DFT results

Task: estimate the r2SCAN molecular dynamics result for the recoil ejection of WCl from the surface of initially clean W(110) with 3.5 Cl atoms added per nm² (WCl kicked as a unit along the outward surface normal, shared ligands included, bound by 10 W-W and 2 Cl-W bonds, W 1.91 Å below the topmost atom, 0.85 nm² supercell, T = 0 K, one 12.74 eV recoil trajectory).
Answer: peak force opposing WCl ejection 4.76 eV/Å, WCl rise at max. force 1.74 Å, emission angle θ with respect to the surface normal as the WCl comes clear 10 °, E∥ of WCl as it clears the surface 0.02 eV, KE_rot + KE_vib of WCl as it clears the surface 0.81 eV and total kinetic energy of the slab atoms at the moment the WCl comes clear 0.67 eV